Computed values

Formula  Space group  Case  Theory  Remark  Result
HfSnS4  P-4m2  -  vdW-DF  -  lowest ω$_{opt}$(Γ) (< 0 if imaginary) 52.10 1/cm
YAgOS  P3m1, no. 156  -  HSE06@PBE  -  theoretical energy gap 2.05 eV
β1-NiZn  -  -1.6% biaxial strain in the (001) plane  PBEsol  -  D(E) averaged from about 0.2 eV below to about 0.2 eV above E$_{F}$ 0.334 states/eV per atom; avg. Fermi velocity v$_{F}$ 7.038 10⁵ m/s
Sb2RuFeO6  Pmm2  -  PBEsol  doubtful  enthalpy of formation -1.02 eV per atom
Mn$_{2}$ZnS$_{3}$  Immm, no. 71  +3% uniaxial strain along [001]  PBEsol  not the ground state  net spin moment 1.45 μ_B/atom
MgFeF$_{4}$  Cmmm, no. 65  -  PBE  -  Hill-averaged shear modulus G$_{H}$ 36.39 GPa; E$_{Hill}$ 96.06 GPa; highest spin moment of any atom 3.701 μ_B
Al$_{6}$PAs$_{3}$Sb$_{2}$  P3m1, no. 156  -  MACE-MPA-0 (machine-learned potential)  -  Hill-averaged shear modulus G$_{H}$ 32.60 GPa; E$_{Hill}$ 84.47 GPa; C11 110.3 GPa; C12 49.43 GPa; C13 50.33 GPa; C33 99.03 GPa
Ga$_{4}$SbAs$_{3}$  P$\bar{4}$3m, no. 215  -  PET-OMat-S+D3(BJ) (machine-learned potential)  -  cell volume per atom 24.4 Å³/atom
Mg$_{2}$Al$_{5}$  I4/mmm, no. 139  -1.2% uniaxial strain along [110]  MEAM (force field)  -  cell volume per atom 18.3 Å³/atom
TiCo2Mn  Fm-3m  -  LDA  doubtful  D(E) averaged from about 0.2 eV below to about 0.2 eV above E$_{F}$ 0.581 states/eV per atom; spin polarisation of the electronic states near the Fermi level 6.48 %
In3Ga2P2As3  R3m  -  PET-MAD-S 1.6 (machine-learned potential)  -  cell volume per atom 25.1 Å³/atom
tin monocarbide (SnC)  P6$_{3}$mc, no. 186  -  r²SCAN  -  cell volume per atom 16.1 Å³/atom